Simulation summary

According to rev-vdW-DF2//r2SCAN+rVV10, the etch step (*N)SnF3 + HCl(g) → *NH + SnClF3(g) (HCl breaking the last Sn-N back bond; once the site has reacted with 2 HF; Sn in place of the reacting Si atom; the site also has a dative bond to *NH; the site also has a dative bond to *NH2) on β-Si₃N₄(0001) with surface group densities of 6.0 nm⁻² for NH₂ and 6.0 nm⁻² for NH (1.50 nm² cell) (remark: r2SCAN+rVV10 missed its lab check on barriers; a higher saddle may lie on the way; a proton is already shared or passed in the adsorbed state; the saddle covers only a later part of the step) has an activation barrier (from the adsorbed state) of 1.19 eV.

According to r2SCAN+rVV10, the reaction O-H* + O-GeI3* → (O)2GeI2* + HI (later ligand exchange; following O-H* + GeI4 → O-GeI3* + HI; the grafted Ge is bonded to one O of the surface) on amorphous SiO₂ with 4.1 OH/nm² (1.45 nm² cell) (remark: this method missed its lab check on barriers; one patch of a glass that a learned potential made) has an activation barrier of 1.44 eV and a reverse barrier (from the adsorbed products) of 0.70 eV.

According to r2SCAN+rVV10, the etch step (*Ge)2(*GeCl)GeCl + Br(g) → (*Ge)2GeBrCl + *GeCl• (Br• breaking the Ge-Ge dimer bond) on Ge(100)-(2×1), with one Cl on each dimer atom (1.28 nm² cell) (remark: this method missed its lab check on barriers; no saddle was found; semilocal DFT tends to lower or remove radicals' barriers; the barrier from the intact adsorbed state is unknown) has an activation barrier (from the start of the path) of 0.00 eV.

At the RPBE//r2SCAN+rVV10 level, the etch step (*Si)(*SiH)2Si• + CH3F(g) → (*Si)(*SiH)2SiF + CH3(g) (the dangling bond taking F from CH3F) on Si(110), with one H on each top Si atom (1.25 nm² cell) (remark: r2SCAN+rVV10 missed its lab check on barriers; semilocal DFT tends to lower or remove radicals' barriers) shows an activation barrier (from the adsorbed state) of 0.73 eV, a transition-state energy (relative to the separated reactants) of 0.83 eV, a reverse barrier (from the adsorbed products) of 1.53 eV and an overall barrier (largest rise from any state to a later one, desorption included) of 0.83 eV.